Calculated properties

Formula  Symmetry  Functional  Result
YCl3O12  P63/m, hexagonal  r2SCAN meta-GGA  m_e* 2.30 m_e
Mn3VSb2P6O24  R3, rhombohedral  r²SCAN+U  formation energy from the elements -2.24 eV/atom